| Crystal | Symmetry | System | Method | Remark | Result |
|---|---|---|---|---|---|
| tetragonal TiMoCo3Pt3 | P-4m2, no. 115 | ε_biax = -0.75% in the (001) plane | DFT (r2SCAN) | - | DOS within ~0.2 eV of EF 0.637 states/eV per atom; spin polarization near EF -27.27 %; maximum spin magnetic moment on a single atom 1.781 μB |
| rhombohedral Ru3Rh2Co2 | R-3m, no. 166 | - | BEEF-vdW | - | calculated band-gap energy 0.00 eV |
| monoclinic Y6As2SbBi3 | C2/m, no. 12 | at 4 GPa | vdW-DF2 | - | DOS within ~0.4 eV of EF 0.159 states/eV per atom |
| cubic MnHg3Se4 | P-43m, no. 215 | ferromagnetic (111) sheets with alternating magnetization | DFT (r2SCAN) | - | magnetic moment per atom 0.00 μ_B/atom |
| MnFe2Ni8 | C2/m | - | PET-OMat-S (machine-learned potential) | without LO-TO splitting | maximum zone-center phonon frequency (no LO-TO splitting) 269 cm^-1 |
| triclinic C26H17F2NO4 | P-1, no. 2 | at 4 GPa | r2SCAN+D3(BJ) | - | calculated band-gap energy 2.87 eV |
| rhombohedral In3VO7 | R3m, no. 160 | ε_biax = -1% in the (0001) plane | DFT-LDA | - | calculated direct band gap 2.527 eV |
| In5Br4I | C2/m | - | PET-MAD-S 1.6 (machine-learned potential) | - | bulk modulus K 17 GPa |